a-HfO2 with 6.7 F/nm², reaction MoO2Cl2 → MoO2Cl* + Cl* at a full inhibitor layer of butanethiol (bound by BuSH + F* → C4H9S* + HF; 4.2 per nm²), 1.19 nm² cell, gas at 10 Pa by transition-state theory on HSE06-D3(BJ)//r2SCAN+rVV10 (remark: not checked against measurements; from a constrained structure, not a true saddle; one patch of a glass that a learned potential made; the slab has a lower form; with estimated vibrations) => log10 of the rate constant from the adsorbed state in s⁻¹ at 400 °C 2.9
amorphous SiO2 with 4.1 OH per 100 Å² of surface, reaction CCTBA → Co2(CO)5(C6H10)* + CO (CCTBA = dicobalt hexacarbonyl tert-butylacetylene), 1.45 nm² cell, gas at 10 Pa by transition-state theory on ωB97M-V//r2SCAN+rVV10 (remark: r2SCAN+rVV10 missed its lab check on sticking probabilities; an approximate top, which may be no true saddle; an unconfirmed saddle; its electronic state is in doubt; one patch of a glass that a learned potential made; the saddle may be that of another motion; the slab has a lower form; with estimated vibrations) => log10 of the rate constant from the adsorbed state in s⁻¹ at 250 °C 1.2, log10 of the back-reaction rate constant in s⁻¹ at 250 °C 10.4, log10 γ (γ = reaction probability per collision) at 250 °C -8.2